First-principles data

Formula, Case, Method, Remark, Result
"In-Ga-Zn oxide (amorphous, 2:2:1 metal atomic ratio)", "O atom (bonded to 2 In, 1 Ga and 1 Zn; 2.70 Å from the defect) at interstitial H (charge -1; as H on metal; nearest metals Ga at 1.7 Å, Zn at 1.7 Å, In at 3.0 Å, Ga at 3.0 Å and In at 3.2 Å)", DFT-r2SCAN, "such values missed their lab check; a learned potential made the glass; usually not the lowest form at this charge; includes a lasting rearrangement of the glass; the sign means little, as η is near 1", C_Q(¹⁷O) 1.66 MHz; η_Q 0.95
[CH3][N]1[SiH]2[N]([CH3])[C]12[CH3] adsorbed on Ir(111), -, detailed balance with unit sticking on rev-vdW-DF2, "this method missed its lab check on binding energies; a pose with a barely broken bond is lower; some starts fell apart, so it may be short-lived", base-10 logarithm of the desorption rate constant in s⁻¹ at 200 °C -20.6; base-10 logarithm of the desorption rate constant in s⁻¹ at 300 °C -13.2; base-10 logarithm of the desorption rate constant in s⁻¹ at 400 °C -8.1
beta-Ga₂O₃, "Hf on the Ga site, Ga_oct site, charge state +1, n_def = 1 × 10²⁰ cm⁻³, scattering by free carriers not included", r2SCAN + T-matrix and Boltzmann transport, this method missed its lab check on dopants that give free carriers; the defect's scattering is probably a little low, mean inverse phonon lifetime at 1.5 THz from defect-induced force-constant changes alone 0.47 ns⁻¹; mean inverse phonon lifetime at 2 THz from defect-induced force-constant changes alone 2.3 ns⁻¹; mean inverse phonon lifetime at 3 THz from defect-induced force-constant changes alone 27 ns⁻¹; mean inverse phonon lifetime at 4 THz from defect-induced force-constant changes alone 52 ns⁻¹; mean inverse phonon lifetime at 6 THz from defect-induced force-constant changes alone 33 ns⁻¹
Mo(NH₂)I₂ adsorbed on the Mo/N-terminated (001) surface of β-Mo₂N, -, rev-vdW-DF2, the program warned about an electronic state, net Bader charge of the adsorbate -0.61 e; ΔΦ_ads at an area of 1.08 nm² per adsorbate 0.00 eV; wavenumber of the stiffest harmonic adsorbate mode 3421 cm^-1
the aqueous equilibrium [Fe(H2O)6]³⁺ + C2H6O2 ⇌ [Fe(C2H6O2)(H2O)4]³⁺ + 2 H2O, "ligand, in any protonation state: ethylene glycol", ωB97M-V/SMD//B3LYP-D4 with no outer waters, this method missed its lab check; the method's mean absolute error on like measurements is 8.1 log units, base-10 logarithm of the binding constant K at 25 °C 0.7; standard Gibbs free energy change for the reaction at 25 °C -3.8 kJ/mol
4H-SiC, "diffusion of C-site O via C vacancies, path: the lowest for long-range travel within one plane, charge +2", DFT-r2SCAN, not checked against measurements, migration energy 4.14 eV
oxygen vacancy near the a-Al₂O₃/a-In₃GaZn₂O₈ interface, "2.0 Å deep in a-Al₂O₃ from interface 1, bonded to 2 Al and 1 In, for E_F at the valence band edge of a-In₃GaZn₂O₈ and O₂ molecules as the reservoir", DFT-HSE06, one site in one model; a nearby site is lower; a lower state of another sort isn't counted; a lower structure may be missing; not checked against measurements, E_form(q = +2) -0.96 eV
"the aqueous conversion of [Cu(C6H5O7)(H2O)]²⁻ (roughly tetrahedral, singlet, ligand bound by 1 alcohol OH and 2 carboxyl O, protonated at coordinated alcohol O) to [Cu(C6H5O7)(H2O)2]²⁻ (tetrahedral, singlet, ligand bound by 1 alcohol OH and 1 carboxyl O, protonated at coordinated alcohol O)", "balanced by liquid water; ligand, in any protonation state: citrate", r2SCAN-D4/SMD//B3LYP-D4 with no outer waters, not checked against measurements, standard Gibbs energy change at 25 °C 6.9 kJ/mol